First-principles data

| Formula | Case | Functional | Remark | ¹⁷O C_Q [MHz] | EFG asymmetry parameter η |
|---|---|---|---|---|---|
| amorphous InGaZnO₄ with a low mass density of 5.53 g cm⁻³ | O atom (bonded to 2 In and 1 Zn; to 3 In and 1 Zn without the defect; 2.65 Å from the defect) at an O vacancy (charge +2; the missing O was bonded to 2 In and 1 Ga; nearest metals In at 2.2 Å, Ga at 2.3 Å, In at 2.4 Å, In at 3.3 Å and Ga at 3.6 Å) | r²SCAN | such values missed their lab check; a learned potential made the glass | 6.71 | 0.20 |